Simulation summary

At the r²SCAN level, U2RhC2 [I4/mmm, No. 139] shows a rigidity modulus of 55 GPa and an E-modulus of 149 GPa. According to PBEsol, Ir3Ge7 [Im-3m, No. 229] has a theoretical density of 11.03 g/cm3, a formation energy ΔE_cp relative to the most competing phases of -39 meV atom⁻¹ and a DOS(E_F) of 0.09 per eV per atom. According to HSE06, CuMg2InSe4 [Cm, No. 8] has a computed E_gap of 1.03 eV. At the r2SCAN+rVV10 level, In2Ga [C2/m, No. 12] shows an enthalpy of formation of 0.07 eV/atom. At the PBEsol level, β-Rh2As shows a mean atomic volume of 14.0 Å³/atom. According to HSE06, AgZn2GaS4 [Pmn21, No. 31] (temperature: 300) has a lattice contribution to the thermal conductivity at 300 K, maximum over all directions (Boltzmann transport, HSE06) of 5.42 W/m-K, a HSE06-BTE average κ_lat at 300 K with no isotope scattering of 5.34 W/m-K, a HSE06-BTE ratio of four-phonon to total scattering for heat-conducting modes at T = 300 K of 17.7 %, a phonon MFP at 50% of cumulative κ_L at 300 K from the HSE06 Boltzmann transport equation of 200.4 nm, a 300 K lattice thermal conductivity (LTC) along a from the Peierls–Boltzmann equation using HSE06 of 5.22 W/m-K and a κ_lat along the b axis at 300 K from the phonon Boltzmann equation in HSE06 of 5.21 W/m-K. At the r²SCAN level, rock-salt GaTe [Fm-3m] shows an enthalpy of formation of -0.22 eV/atom. In experiments on GaTe (C2/m), the formation enthalpy is -78 kJ/mol, or -0.40421 eV/atom (298 K, calorimetry). At the HSE06 level, CsZn4P3 [P4/mmm, No. 123] shows a computed E_gap of 0.90 eV. At the r²SCAN level, TlTa3O9 [P21/m, No. 11] shows a theoretical density of 8.97 g/cm3, a formation energy ΔE_cp relative to the most competing phases of 25 meV atom⁻¹ and a cohesive energy (E_coh) of 6.60 eV/atom. At the r²SCAN level, TmTaB4 [Pbam] shows a mean atomic volume of 10.7 Å³/atom. At the Boltzmann equation in r2SCAN, with Mg's mass set to 112.4 level, chalcopyrite MgSnAs2 [I-42d] (temperature: 300, mass of: Mg, mass: 112.4) shows an average lattice thermal conductivity at 300 K (BTE, r2SCAN) with the atomic mass of one element changed of 12.35 W/m-K, a maximum directional κ_L at 300 K from the r2SCAN phonon Boltzmann transport equation with one element's mass modified of 12.99 W/m-K, a smallest principal component of the lattice thermal conductivity tensor at 300 K from the Boltzmann transport equation with r²SCAN and a modified mass for one element of 12.03 W/m-K, a r2SCAN-BTE phonon thermal conductivity anisotropy factor (highest/lowest direction) at 300 K after changing the atomic mass of one element of 1.08, a r2SCAN BTE isotope-pure κ_ph at T = 300 K, averaged over directions, with one element assigned a different mass of 12.71 W/m-K and an average frequency-normalised phonon broadening at 300 K from Boltzmann transport in r2SCAN with a modified mass for one element of 0.97 %. At the HSE06 level, BeSiSb2 [I-42d, No. 122] shows a computed E_gap of 0.95 eV. At the AMSET without the carriers' screening of phonons (r2SCAN's bands fitted to HSE06's, with spin-orbit coupling) level, Ca4PBr5 [C2/m, No. 12] (temperature: 300, bands: hse06, carriers: electrons, doping: 19) shows an electron mobility at 300 K (AMSET) of 16 cm² V⁻¹ s⁻¹, an AMSET electron mobility along the second-best axis at 300 K of 20 cm² V⁻¹ s⁻¹, a ratio of POP to total scattering rate for electrons in the pristine crystal at T = 300 K of 97 %, a Fröhlich scattering rate for electrons in the pristine material at 300 K of 189.6 per ps, an AMSET-calculated mobility at 300 K for an electron concentration of 10¹⁹ cm⁻³ of 12 cm² V⁻¹ s⁻¹ and an electrical conductivity σ calculated with AMSET for 10¹⁹ cm⁻³ electron doping at 300 K of 19 S/cm. At the the Boltzmann equation for a metal (r2SCAN, scaled by Ziman's formula, with PBEsol's spin-orbit correction) level, Hf3ZrN4 [P63/mmc] shows an electrical resistivity due to phonon scattering at 77 K in the Ziman approximation, using r2SCAN with any correction for spin-orbit interaction of 6.60 uOhm cm. At the r²SCAN level, γ-tantalum oxide nitride shows an enthalpy of formation of -2.14 eV/atom. According to r²SCAN, RuSi4P4 [P1, No. 1] has a mean atomic volume of 16.8 Å³/atom. At the r²SCAN level, Gd2GeO5 [P21/c, No. 14] (remark: the magnetic order is undecided) shows a net spin moment of 0.00 μB/atom. At the r²SCAN level, Na2HgGeTe4 [I-4] shows a rigidity modulus of 5 GPa and an E-modulus of 15 GPa. According to r²SCAN, the (110) surface of Ce3Ga [Pm-3m] has an E_surf of 1.15 J m-2. According to r²SCAN, the (1 0 1) facet of Ba3Ge2N2 [P21/m, No. 11] has an E_vac − E_F of 2.26 eV. According to Boltzmann equation in r2SCAN, with P's mass set to 74.9, chalcopyrite cadmium tin diphosphide (temperature: 300, mass of: P, mass: 74.9) has an off-diagonal share of the phonon thermal conductivity at 300 K from r2SCAN Boltzmann transport with one atomic species assigned a different mass of 1.02 %, a 4-phonon to total scattering rate ratio τ_4ph⁻¹/τ_tot⁻¹ for heat-carrying modes with one element's mass rescaled (phonon BTE, r2SCAN, 300 K) of 11.8 %, a phonon MFP at 50% κ_L accumulation at 300 K from the r2SCAN BTE with the atomic mass of one element modified of 343.2 nm, an a-axis lattice thermal conductivity κ_lat at 300 K with mass substitution on one element (r2SCAN, phonon BTE) of 12.32 W/m-K, a phonon thermal conductivity along the b axis at T = 300 K from r²SCAN Boltzmann transport calculations with the mass of one atomic species modified of 12.32 W/m-K and a r²SCAN Boltzmann transport lattice thermal conductivity κ_lat along c at 300 K with an artificial mass for one element of 12.79 W/m-K. At the isotropic Eliashberg theory in r2SCAN level, TiZn2Al [P4/mmm, No. 123] shows a superconducting critical temperature T_c (isotropic Migdal–Eliashberg, r2SCAN, with any spin–orbit coupling correction) of 0.0 K. According to r²SCAN, Sc4IrIn3 [Im-3m] has a mean atomic volume of 20.5 Å³/atom. At the an independent-particle absorption spectrum (r2SCAN, shifted to HSE06's gap) level, Cu2BeGeSe4 [I-42m, No. 121] shows a computed blueshift of the optical absorption onset from the electronic band gap of 0.05 eV.